{"compound": "Y2PdZn", "space_group": "P21/m", "method": "r²SCAN", "unscreened free-electron (Drude) plasma energy [eV]": 3.23, "lowest unscreened intraband plasma energy over electric-field directions [eV]": 2.67, "lowest plasmon energy [eV]": 12.40, "−ε_1/ε_2 at 633 nm": 0.62, "solar-weighted absorptance of an optically thick sample [%]": 38, "T_vis of a 10 nm film [%]": 39}